Q: What does r2SCAN meta-GGA give for LaAg5 (space group F-43m)?
A: The V/N is 20 Å3/atom.